Q: What does r²SCAN+rVV10 give for the band of the Si-O stretch of OH bonded to Si (mixed with the motion of the slab's own bonds; 2 modes per cell) at the reacting site after the step O-H* + SiH2I2 → O-SiH2I* + HI on α-cristobalite SiO2(101) with 4.9 single silanols per nm² (1.6 nm² cell) (remark: such values missed their lab check in r2SCAN+rVV10; the product may have lower forms)?
A: The intensity-weighted average harmonic wavenumber is 949 cm⁻¹ and the ω_harm (D in place of H) is 925 cm⁻¹.